First-principles data

crystal; space group; method; remark; ΔH_mix relative to TiNb₂Ga₃ (Cmmm) and HfNb₂Ga₃ (Cmmm) [meV atom⁻¹]
HfTiNb4Ga6; C2/m; r²SCAN+SOC; doubtful: it includes the strain energy of another functional's geometry; 6.670